DFT results

Mg$_6$Ag$_5$Sn [Immm], substitutional Sb on the Sn site, substituted fraction x = 1/4 by WC → electronic density of states near the Fermi level (within about 0.4 eV) 0.275 states/eV per atom
Zn2In2S5, sheet by AM05 (remark: doubtful) → work function φ 6.75 eV
Au$_5$Ga$_2$Ge$_2$ (110) surface [C2/m], 10.5 Å slab by r²SCAN → work function φ 4.55 eV
Sn8GeSi7 [P-4], neutral Si interstitial, 32-atom cell by evGW0@r²SCAN (remark: doubtful) → theoretical E$_{gap}$ (HOMO-LUMO) 0.195 eV
PbCdSn$_2$Te$_4$ [P2/m], neutral Cd antisite on the Pb site, 32-atom host supercell, chemical potentials taken from the elemental phases by r²SCAN → energy of formation 0.20 eV
Sc$_4$Ge$_3$ [I$\bar{4}$3d] by r²SCAN → electronic density of states near the Fermi level (within about 0.4 eV) 0.485 states/eV per atom
Sr$_2$TiSnO$_6$ [Fm$\bar{3}$m] by LDA → Hill-averaged shear modulus G$_H$ 107.2 GPa, aggregate Young's modulus Y (VRH) 269.8 GPa, ν$_{VRH}$ 0.259, polycrystalline longitudinal sound velocity 7.434 km s⁻¹, polycrystalline transverse sound velocity 4.243 km s⁻¹, Debye temperature from elastic constants 609.6 K
Sr2Sc4SO7 [C2/m] by MACE-MPA-0 (machine-learned potential) → volume per atom 13.8 Å3/atom
KLiS (100) surface [P4/nmm], 8.5 Å slab by TM → ionization energy 3.96 eV
lanthanum tribromide (LaBr$_3$), (0001) slab, thickness of about 11 Å, with substitution of the outermost Br by Cl by TASK → ionization energy 6.52 eV
Au$_5$Cu$_3$Sn$_8$ [P$\bar{3}$m1], substitutional Bi on the Sn site (site 4 of 4), substituted fraction x = 1/24 by GGA-PBEsol → substitutional energy 0.39 eV
BeCd$_3$S$_2$Te$_2$ (11$\bar{2}$0) surface [R3m], 6.3 Å slab by r²SCAN → ionization energy 5.84 eV